DFT results

Calculations on SiGe7 (P-4m2) (-3% uniaxial strain along [110], other dimensions held) with DFT (LDA) (remark: without LO-TO splitting) yield a highest zone-center phonon of 403 cm⁻¹.

Calculations on ZrSc2N3 (Immm, no. 71) with rev-vdW-DF2 yield a volume of 12 Å³ per atom.

Calculations on LuScAu2O6 (P2/m) with DFT-r2SCAN yield a formation energy of -2.0 eV per atom.

Calculations on KRb2I3 (P-3m1, no. 164) with DFT-PBEsol (remark: without LO-TO splitting) yield a highest zone-center phonon of 117 cm⁻¹.